First-principles data

Crystal & Symmetry & Functional & Result \\
\hline
ZrZnGe & I4/mmm & DFT (r2SCAN) & C11 194 GPa; C12 94.0 GPa; C13 62.2 GPa; C33 237 GPa; C44 43.8 GPa; C66 110 GPa \\
tetragonal Au14InSn & P4/mmm, tetragonal & DFT (r2SCAN) & volume-normalized absorption cross section of a small nanosphere in water (400–700 nm) 26 μm²/μm³; volume-normalized absorption cross section of a small nanosphere in water (700–1350 nm) 2.0 μm²/μm³ \\
TbPtGe & Pnma & DFT (r2SCAN) & C11 188 GPa; C12 70.0 GPa; C13 82.6 GPa; C22 234 GPa; C23 130 GPa; C33 218 GPa \\
orthorhombic Al3Au2Mg & Pmc21, orthorhombic & DFT (r2SCAN) & worst-axis ρ0λ 44.5 ×10⁻¹⁶ Ω m² \\